DFT results

Compound & Symmetry & Theory & C$_{abs}$/V of a small sphere in water (400–700 nm) [μm²/μm³] & C$_{abs}$/V of a small sphere in water (700–1350 nm) [μm²/μm³] \\
\hline
monoclinic Mg$_{8}$Au$_{2}$In & C2/m, No. 12 & DFT-r2SCAN & 11 & 2.2 \\